Computed values

compound	space group	case	method	remark	result	measured
RbCaCO3F	P-6m2	(11-20) slab, slab thickness = 10.2 Å	HSE12	-	theoretical Eg^dir 5.915 eV	-
MgHg2Se3	Imm2	(010) slab, slab thickness = 12.9 Å	r2SCAN+D3(BJ)	-	E_vac − E_CBM 4.83 eV	-
Ti2Ir9Ni	P4/mmm	neutral N_i defect, 48-atom simulation cell, with respect to the elemental phases	HSE06	doubtful: it includes the strain energy of another functional's geometry	formation energy 1.23 eV	-
Ca2BiAs	P4/mmm	Pb substituting for Bi, 1 in 8	OFR2	-	substitution energy 0.36 eV	-
MnFe3B4	Pc	-	PBEsol	-	D(E) averaged from about 0.4 eV below to about 0.4 eV above EF 0.596 states/eV per atom; spin polarization near the Fermi level -44.30 %; maximum spin magnetic moment on a single atom 1.817 μ_B; alloy formation enthalpy from the I41/amd parent compounds MnB and FeB -8.835 meV per atom	-
Pt3Al	P4/mbm	Ca substituting for Pt (site 3 of 3), 1 in 24	MACE-MPA-0 (machine-learned potential)	doubtful: a label or description may not fit the structure that was computed	substitution energy -0.18 eV	-
RhNi3Si2	Pmc21	(010) slab, slab thickness = 13.8 Å	WC	-	work function φ 4.55 eV	-
TaNb3B4	Pm-3m	-	PBEsol	-	D(E) averaged from about 0.4 eV below to about 0.4 eV above EF 0.216 states/eV per atom; G_Hill 167.3 GPa; modulus of elasticity (Hill average) 411.8 GPa; alloy formation enthalpy from the Fm-3m parent compounds TaB and NbB -1.279 meV per atom; Hill-averaged Poisson ratio 0.230; polycrystalline longitudinal sound velocity 7.393 km s⁻¹	-
Pd2Al	-	(001) film, about 15 Å thick, with Pt for the outermost Pd	r2SCAN	doubtful	D(E) averaged from about 0.2 eV below to about 0.2 eV above EF 0.274 states/eV per atom	-
CaLa5	P4/mmm	Zr_Ca defect, sublattice concentration 1/4	r2SCAN	-	substitution energy 0.83 eV	-
MgPd3Au12	P4/mmm	neutral Mg-on-Au antisite (site 4 of 5), 32-atom cell, from the pure elements	r2SCAN	-	formation energy -1.23 eV	-
MgBeZnTe3	P3m1	(11-20) slab, slab thickness = 6.4 Å	r2SCAN+D3(BJ)	-	E_vac − E_CBM 3.56 eV	-
La2Ir	P-3m1	(10-10) slab, slab thickness = 14.6 Å	r2SCAN	-	surface energy σ 0.91 J/m^2	-
NiTa2F12	P-1	two-dimensional structure, 1 ML	LDA+U	-	magnetic moment per atom 0.13 μ_B/atom	-
SnO2	P-3m1	sheet, 2 layers	rev-vdW-DF2	-	E_vac − E_CBM 6.30 eV	SnO2 (P42/mnm): electron affinity = 4.8 eV
SnGe13	Imm2	neutral Sn_Ge defect (site 6 of 7), 28-atom supercell	BEEF-vdW	-	D(E) averaged from about 0.4 eV below to about 0.4 eV above EF 0.041 states/eV per atom	-